Computed values

| formula | symmetry | system | theory | remark | C–B distance to the 4 nearest B neighbors [Å] | C–B bond-stretching stiffness for each of the 4 B atoms closest to C [eV/Å²] |
|---|---|---|---|---|---|---|
| cubic boron arsenide | F-43m | C_{As} defect, q = -1 | DFT-PBEsol | from a small supercell, whose images affect the defect strongly | 1.72 | 5.8 |
| zincblende boron phosphide | F-43m | C_{P} defect, q = -1 | DFT-PBEsol | from a small supercell, whose images affect the defect strongly | 1.71 | 6.3 |